Li2(NH3)8Te2 (space group P-1, triclinic) / r2SCAN+rVV10 / modulus of rigidity (G) 5 GPa / Young's modulus E 14 GPa
YCo3GeB (space group P6/mmm, hexagonal) / r²SCAN / modulus of rigidity (G) 109 GPa / Young's modulus E 272 GPa
Li2BaSiS4 (space group I-42m) / r²SCAN / modulus of rigidity (G) 24 GPa / Young's modulus E 61 GPa
ordered Ga0.25Al0.75As (space group P-43m, cubic) / r²SCAN / modulus of rigidity (G) 45 GPa / Young's modulus E 113 GPa